Compound  Symmetry  System  Theory  Remark  Result  observed
Pb2TiSnO6  I4/mmm, #139  -  PBEsol  -  volume per atom 12.8 Å^3/atom  -
VWSi4  C2/m, #12  +3% (001) biaxial strain  MACE-MPA-0 (machine-learned potential)  -  energy relative to the unstrained structure 34.35 meV atom⁻¹; avg. in-plane stress (+ = tension) 13.35 GPa  -
yavapaiite-type BaMoP2O8  -  -  revTPSS  -  calculated band gap E_g 0.00 eV  -
ordered Si0.5Ge0.25Sn0.25  P3m1, #156  +3% (0001) biaxial strain  PBE  without LO-TO splitting  highest optical phonon frequency at Γ 350 cm^-1  -
3C-silicon carbide  F-43m, #216  -2% (111) biaxial strain  rSCAN  -  energy relative to the unstrained structure 17.69 meV atom⁻¹; avg. in-plane stress (+ = tension) -13.54 GPa  -
Na2CoAlF7  Imma, #74  -  r2SCAN  -  maximum local spin moment 2.770 Bohr magnetons  Na2CoAlF7 (phase not stated): ordered moment 1.9 μB (for Co, 1.6 K, neutron diffraction)
Ti3V2CN4  R3m, #160  at 9 GPa  GFN1-xTB (tight binding)  -  volume per atom 8.2 Å^3/atom  -
LiNbSe3  R-3c, #167  -  vdW-DF-cx  -  calculated band gap E_g 0.00 eV  -
Ni3Pb2Se2 shandite  -  -  r2SCAN  -  near-Fermi-level density of states (DOS, window half-width ≈ 0.2 eV) 0.494 states/eV per atom  -
ordered Na0.75Li0.25AlO2  C2, #5  -  PBEsol  -  density 2.664 g/cm3; average nearest-neighbor distance ⟨d_NN⟩ 1.869 Å; lattice parameter a 7.613 Å; b lattice parameter 7.393 Å; c 6.908 Å; interaxial angle β in the conventional cell 90.02 deg  -
Zr2TiVSi4  Pmm2, #25  at 12 GPa  r2SCAN  -  volume per atom 15.0 Å^3/atom  -
NaCuO  I4/mmm, #139  -4.5% (100) biaxial strain, out-of-plane dimension fixed  PBEsol+U  -  electron effective mass m* 0.61 m_e  -